Computed values

Task: estimate the optB88-vdW result for a (110)-oriented orthorhombic Fe3Al2B2 surface (Cmmm) (5.7 Å film).
Answer: magnetization M 0.55 μB per atom